With r2SCAN, we obtain for SrGa2O4 in Fd-3m an average electron effective mass of 0.30 m₀.
With HISS+SOC, we obtain for cesium copper selenide (CsCuSe) in Cmcm an average electron effective mass of 0.39 m₀.
With r2SCAN+D3(BJ), we obtain for an isolated sheet of HfZrS2Se2 in C2/m (5L) an average electron effective mass of 0.47 m₀.
With r2SCAN, we obtain for MgLaInSiO6 in I-4 an average electron effective mass of 0.46 m₀.